DFT results

compound & system & theory & remark & shortest O-La bond distance [Å] & longest O–La bond length [Å] \\
\hline
bare hexagonal La2O3(0001) & surface O atom (bonded to 4 La; 0.9 Å below the adsorbate-free surface's top heavy atom) beside reacted HCl (split into Cl (on La) and H (on O)), coverage 0.83 per nm² & r²SCAN+rVV10 & other products may be lower & 2.32 & 2.59 \\